First-principles data

| Compound | Space group | Case | Theory | Remark | Result |
|---|---|---|---|---|---|
| rhombohedral Sn2Pd3Ca2 | R3m | - | r2SCAN | - | D(E) averaged from about 0.4 eV below to about 0.4 eV above EF 0.494 states/eV per atom |
| rhombohedral InGeTe2 | R-3m | (11-20)-oriented surface, 4.3 Å slab | PBEsol | - | computed energy band gap 0.00 eV |
| AuCu3In | Imma | (001) surface, 6.4 Å film | PET-MAD-S 1.6 (machine-learned potential) | - | E_surf 1.26 J m-2 |
| tetragonal Ga4CuRh3 | I4/mmm | - | PBEsol | - | atomic volume 13.5 Å³/atom |
| orthorhombic SrO2 | Immm | (001)-oriented surface, 9.7 Å slab | TASK | doubtful | computed direct band gap 3.253 eV |
| triclinic In7P2As2Sb3 | P1 | neutral vacant In site (Va(In)) (site 6 of 7), pure-element reservoirs, 28-atom supercell | r2SCAN | - | E_f 3.06 eV |
| orthorhombic Cu2Ca3O5 | Immm | (010)-oriented surface, 5.7 Å slab | optPBE-vdW | doubtful: the gap is so narrow that the bands may be crossed or inverted | computed direct band gap 0.091 eV |
| Zn6GeO8 | Fm-3m | - | PBEsol | doubtful | ε∞ (isotropic average) 4.717; mean long-wavelength refractive index 2.172 |
| rhombohedral AgF2H | R-3m | (11-20)-oriented surface, 9.2 Å slab | HSE06@PBE | - | computed energy band gap 3.84 eV |
| tetragonal AuPd4Nb5 | P4/mmm | - | r2SCAN | - | lattice parameter a 2.811 Å; lattice parameter c 20.69 Å; crystal density 11.04 g/cc; mean distance to the closest neighbouring atom 2.811 Å; minimum interatomic distance 2.811 Å |
| trigonal CrMoC2 | P-3m1 | - | HISS | - | D(E) averaged from about 0.4 eV below to about 0.4 eV above EF 0.331 states/eV per atom |
| orthorhombic NiZrGe | Pnma | (010)-oriented surface, 3.9 Å slab | HSE06 | - | VBM depth below vacuum 4.52 eV |
| Sn4S5 | I4/m | neutral Sn vacancy, 36-atom cell, S-rich | MACE-MPA-0 (machine-learned potential) | - | E_f 0.21 eV |
| orthorhombic Ir2Ti2SiGe | Pmn21 | - | HSE06 | - | formation energy from the elements -1.00 eV per atom |
| monoclinic AlNaSe2 | C2/m | - | HSE06 | - | computed direct band gap 3.623 eV |
| Ta3W2Mo3P8 | Pm | neutral P vacancy (site 8 of 8), 32-atom cell | r2SCAN | - | average nearest-neighbor outward relaxation at the defect site -0.005 Å; maximum atomic displacement in the host lattice 0.067 Å |